Computed values

r²SCAN+rVV10 with HSE06 band edges predicts that Pbcm CaNb2O4(100) on F-43m CdS(100) has a band offset VBM(CaNb₂O₄) − VBM(CdS) of 1.75 eV and a band offset CBM(CaNb₂O₄) − CBM(CdS) of 1.73 eV.